Computed values

## (101) surface of α-cristobalite SiO2 with a single-silanol density of 4.9 nm⁻², I atom (bonded to Hf; one of 4 alike) of intact adsorbed HfI4, adsorbed at an areal density of 0.61/nm²
r2SCAN+rVV10 results
bonded I–Hf distance: 2.68 Å
height above the topmost non-hydrogen atom of the adsorbate-free surface: 1.9 Å

## (-111)-oriented monoclinic HfO2 after surface hydroxylation (2.3 × 10¹⁴ terminal and 2.3 × 10¹⁴ bridging OH groups/cm²), I atom (bonded to Hf of the surface; accepting an H bond from O) of reacted HI (split into I (on Hf) and H (on O)), adsorbed at an areal density of 0.76/nm²
r2SCAN+rVV10 results
remark: other products may be lower
adsorbate–surface I–Hf bond length: 2.94 Å
H···A hydrogen-bond length (accepted from O): 2.81 Å
height above the topmost non-hydrogen atom of the adsorbate-free surface: 1.3 Å

## (OH + H)/Si(100)-(2×1) (one pair per dimer, all OH on one side of the row), I atom (bonded to Hf; one of 4 alike) of intact adsorbed HfI4, adsorbed at an areal density of 0.85/nm²
r2SCAN+rVV10 results
bonded I–Hf distance: 2.69 Å
height above the topmost non-hydrogen atom of the adsorbate-free surface: 4.5 Å

## pristine α-Al2O3(0001), I atom (bonded to Hf, and to Al of the surface; one of 3 alike) of intact adsorbed HfI4, adsorbed at an areal density of 0.73/nm²
r2SCAN+rVV10 results
remark: at best metastable, as a reacted form is lower
bonded I–Hf distance: 3.01 Å
adsorbate–surface I–Al bond length: 2.64 Å
height above the topmost non-hydrogen atom of the adsorbate-free surface: 2.8 Å